DFT results

Task: estimate the HSE06 result for TiNbO4 [Cm].
Answer: theoretical energy gap 0.80 eV